* trigonal Ba3 O9 Sr1 Ta2 [P-3m1, trigonal], +1.6% biaxial strain parallel to (11-20), zero out-of-plane strain: AM05 computed minimum direct band gap 3.491 eV